[PBEsol] Mg1 Se4 Si1 Tl2 [I-42m, tetragonal] (remark: without LO-TO splitting): highest zone-center phonon = 403 cm⁻¹
[PBEsol] C1 In1 Pd3 [Pm-3m, cubic] (remark: without LO-TO splitting): highest zone-center phonon = 443 cm⁻¹
[PBEsol] AuNi [Pm-3m] (remark: without LO-TO splitting): highest zone-center phonon = 210 cm⁻¹
[PBEsol] theta-dinickel silicide [P63/mmc, hexagonal] (remark: without LO-TO splitting): highest zone-center phonon = 407 cm⁻¹